wurtzite gallium nitride, Mn_Ga–Ca_Ga complex, charge 0, spin 3/2, about Cs symmetry, nucleus: Ga with 4 N at 1.94 to 1.97 Å, 3.14 Å from the atom with the most spin, mean of 2 alike by hybrid DFT (HSE06) (remark: the isotropic part lacks core polarization) -> ⁶⁹Ga principal hyperfine coupling constant (smallest in magnitude) 12.3 MHz, ⁶⁹Ga principal hyperfine coupling constant (second largest in magnitude) 12.9 MHz, largest-magnitude principal value of the ⁶⁹Ga hyperfine tensor 15.0 MHz
beta-gallium oxide (space group C2/m), Zn_Ga–Si_Ga complex, charge +1, spin 1/2, on the Ga site with 4 O at a mean 1.84 Å and the Ga site with 4 O at a mean 1.84 Å, about C1 symmetry, nucleus: Ga with 4 O at 1.82 to 1.87 Å, 3.25 Å from the atom with the most spin by hybrid DFT (HSE06) (remark: the isotropic part lacks core polarization) -> ⁶⁹Ga principal hyperfine coupling constant (smallest in magnitude) -24.4 MHz, ⁶⁹Ga principal hyperfine coupling constant (second largest in magnitude) -25.8 MHz, largest-magnitude principal value of the ⁶⁹Ga hyperfine tensor -26.2 MHz